First-principles data

mercury chromium selenide (No. 227), Se_Hg^{0}, 28-atom cell, chemical potentials of the pure elements by PET-OMat-S (machine-learned potential) => defect formation energy 1.32 eV
NbGaF6 (P312), neutral Ga interstitial, 24-atom cell, from the pure elements by hybrid DFT (HSE06) (remark: doubtful: it includes the strain energy of another functional's geometry) => defect formation energy 1.54 eV
ordered ZnS0.25Se0.25Te0.5 (No. 160), Vac_Te^{0} (site 2 of 2), 32-atom cell, chemical potentials of the pure elements by vdW-DF3-opt1 (remark: doubtful: it includes the strain energy of another functional's geometry) => defect formation energy 3.08 eV
cesium hexachloroselenate (No. 225), Vac_Se^{0}, 36-atom cell, chemical potentials of the pure elements by MACE-MPA-0 (machine-learned potential) => defect formation energy 4.12 eV
ordered In0.375Ga0.5Al0.125Sb (No. 8), Sb_In^{0} (site 1 of 3), 48-atom cell, chemical potentials of the pure elements by mBEEF (remark: doubtful: it includes the strain energy of another functional's geometry) => defect formation energy 1.49 eV
Rh5Ni2 (No. 139), Ni_Rh^{0} (site 1 of 3), 35-atom supercell, Ni-rich conditions by DFT (r2SCAN) (remark: doubtful) => defect formation energy 0.26 eV
InGaBAs3 (No. 1), In_Ga^{0} (site 1 of 2), 24-atom cell, chemical potentials of the pure elements by SevenNet-l3i5 (machine-learned potential) => defect formation energy 0.21 eV
RuRh2NiAl4 (No. 99), Vac_Rh^{0} (8-fold site), 32-atom cell, chemical potentials of the pure elements by PET-MAD-S 1.6 (machine-learned potential) => defect formation energy 2.32 eV